Simulation summary

At the DFT (PBEsol) level, MgS2 (C2/m) shows a mean Mg-site bond distance (CN = 8) of 2.915 Å.